compound  space group  system  method  energy of hydrolysis to PH3 [eV per H₂O]
CdSiP2  Pca21  anion: P  r2SCAN meta-GGA  -1.45